Crystal	Symmetry	System	Theory	Remark	Result
MnCoPt2	Pmmm	uniaxial [100] strain of -3.6%	DFT-LDA	-	N(E) within ~0.4 eV of E_F 1.064 states/eV per atom; largest local magnetic moment (spin contribution) 3.193 μB
TiTaNb2Co8	R3m	+3% biaxial strain in the (0001) plane	r²SCAN	-	N(E) within ~0.4 eV of E_F 1.444 states/eV per atom; strain-induced change in total energy 30.61 meV atom⁻¹; avg. in-plane stress (+ = tension) 12.85 GPa
Nb3TaO8	C222	-	GGA-PBE	doubtful: the average over energy may be far from the value at the Fermi level itself, and can even change the other way	N(E) within ~0.4 eV of E_F 0.212 states/eV per atom
HfTaMoC3	P-3m1	pressurized to 10 GPa	r²SCAN	-	N(E) within ~0.4 eV of E_F 0.323 states/eV per atom